Within GGA-PBEsol, Zr$_3$InB (space group Pm-3m) is found to have an electronic DOS in a window of about ±0.4 eV centered on the Fermi energy of 0.589 states/eV per atom.
Within HSE, a Se$_{\mathrm{Te}}$ center in Sc$_4$CuTe (space group P2$_1$/m) (substituted fraction x = 1/4) is found to have an electronic DOS in a window of about ±0.4 eV centered on the Fermi energy of 0.661 states/eV per atom.
A Pb$_{\mathrm{Bi}}$ center in Zr$_6$CuBi$_2$ (space group P-62m) (16.7% Pb doping) was studied in GGA-PBEsol, where its electronic DOS in a window of about ±0.4 eV centered on the Fermi energy equals 0.898 states/eV per atom.
Within WC, a neutral Al vacancy in NiAs-type AlP (space group P63/mmc) (72-atom cell) is found to have an electronic DOS in a window of about ±0.4 eV centered on the Fermi energy of 0.276 states/eV per atom.
A W$_{\mathrm{In}}$ center in rocksalt indium(III) phosphide (substituted fraction x = 1/16) was studied in r²SCAN, where its electronic DOS in a window of about ±0.4 eV centered on the Fermi energy equals 0.341 states/eV per atom.
Within rVV10+SOC, YTiIr$_2$Al (space group I-4m2) is found to have an electronic DOS in a window of about ±0.4 eV centered on the Fermi energy of 0.729 states/eV per atom.
Vanadium at the Ti position in ZrTi$_2$Mo (space group P4/mmm) (substituted fraction x = 1/16) was studied in HSE (remark: doubtful: the cells may differ in a second way, such as a distortion that only some of them made, so their differences needn't come from the stated change), where its electronic DOS in a window of about ±0.4 eV centered on the Fermi energy equals 0.933 states/eV per atom.
Within BLYP, a V$_{\mathrm{Ta}}$ (q = 0) center in Ta$_2$W$_3$C$_5$ (space group Amm2) (simulation box of 30 atoms) is found to have an electronic DOS in a window of about ±0.4 eV centered on the Fermi energy of 0.441 states/eV per atom.
A Bi$_{\mathrm{Si}}$ center in titanium disilicide (space group P3$_2$12) (substituted fraction x = 1/18) was studied in r²SCAN, where its electronic DOS in a window of about ±0.4 eV centered on the Fermi energy equals 0.368 states/eV per atom.
Vanadium at the Ni position in trinickel silicide (space group Pm-3m) (substituted fraction x = 1/24) was studied in r²SCAN, where its electronic DOS in a window of about ±0.4 eV centered on the Fermi energy equals 0.584 states/eV per atom, its spin polarization near the Fermi level equals -2.51 %, its net spin magnetization integrated over the cell equals 3.015 μB and its maximum local spin moment equals 1.037 μB.
Within GGA-PBEsol, AgNiTe$_2$ (space group R-3m) is found to have an electronic DOS in a window of about ±0.4 eV centered on the Fermi energy of 0.541 states/eV per atom.
Within GGA-PBEsol, an Al$_{\mathrm{Ge}}$ center in ScAgGe (space group P-6m2) (substituted fraction x = 1/12) is found to have an electronic DOS in a window of about ±0.4 eV centered on the Fermi energy of 0.388 states/eV per atom.
Within SG4, Cu$_3$SbTe$_4$ (space group I-42m) is found to have an electronic DOS in a window of about ±0.4 eV centered on the Fermi energy of 0.393 states/eV per atom.
A Hf$_{\mathrm{Zr}}$ center in ZrNbSi$_2$As$_2$ (space group P4mm) (substituted fraction x = 1/4) was studied in r²SCAN, where its electronic DOS in a window of about ±0.4 eV centered on the Fermi energy equals 0.263 states/eV per atom.
A V$_{\mathrm{C}}$ (q = 0) center (next to 4 Nb and 2 Ti) in TiNb$_4$TaC$_6$ (space group P1) (simulation box of 36 atoms) was studied in OFR2, where its electronic DOS in a window of about ±0.4 eV centered on the Fermi energy equals 0.341 states/eV per atom.
Within r²SCAN, a Ti$_{\mathrm{Nb}}$ center in Hf$_2$NbC$_3$ (space group P-3m1) (substituted fraction x = 1/4) is found to have an electronic DOS in a window of about ±0.4 eV centered on the Fermi energy of 0.218 states/eV per atom.